Calculated properties

When gaseous TiEtCl2⁻ (rearranged, anion of: dichloro(ethyl)titanium) is calculated with ωB97M-V//ωB97X-D3(BJ), the ground-state spin multiplicity is 3.